Calculated properties

Compound	Symmetry	System	Method	Remark	Result	expt.
ordered Mg0.75Zn0.25Se	P-43m	-	DFT-PBEsol	-	stiffness matrix element C44 24.59 GPa; Poisson's ratio (Voigt–Reuss–Hill average) 0.349; speed of sound (longitudinal, polycrystalline) 4.452 km s⁻¹; shear sound speed (polycrystalline) 2.145 km s⁻¹; elastic-constant Debye temperature TD 244.9 K	-
Pt5AgCu3Al3	P2/m	-	MACE-MPA-0 (machine-learned potential)	without LO-TO splitting	highest phonon wavenumber at q = 0 (without LO–TO splitting) 263 cm^-1	-
Cs2MnTe2	Ibam	-	WC	-	net magnetic moment μ 1.0 μB per atom	-
ordered Sc0.75In0.25N	R-3m	-	HSEsol	-	theoretical energy gap 1.7 eV	-
lutetium chromite (LuCrO3)	Pnma	at 9 GPa	LDA+U	not the ground state	largest atomic spin magnetic moment 2.807 Bohr magnetons	LuCrO3 (orthorhombic perovskite, Pnma) at ambient pressure: ordered moment 2.5 μB (for Cr, neutron diffraction)
Cr2PSi	P-6m2	-	DFT (LDA)	-	theoretical energy gap 0.0 eV	-
H4MnO2BrCl	Cm	-	DFT-r2SCAN	doubtful	electron effective mass 2.39 mₑ	-
ZrMoO5	Pm	+1% biaxial strain in the (010) plane, other dimensions held	DFT-PBE	-	orientationally averaged effective hole mass (harmonic average) 2.005 mₑ; strain energy 2.083 meV/atom; mean in-plane normal stress in the tension-positive convention 2.689 GPa	-